W (wolfram) (space group Im-3m), ordered alloy with V substituting for 1 of 16 W atoms, uncharged W15V ordered cell, symmetry Pm-3m, pulled along [100] under uniaxial stress by DFT (r2SCAN) → interatomic distance for the most elongated W–W neighbor pair under 0% tensile strain 3.173 Å, interatomic distance for the most elongated W–W neighbor pair under 1% tensile strain 3.204 Å, interatomic distance for the most elongated W–W neighbor pair under 2.5% tensile strain 3.252 Å, interatomic distance for the most elongated W–W neighbor pair under 5% tensile strain 3.330 Å, interatomic distance for the most elongated W–W neighbor pair under 7.5% tensile strain 3.410 Å, interatomic distance for the most elongated W–W neighbor pair under 10% tensile strain 3.492 Å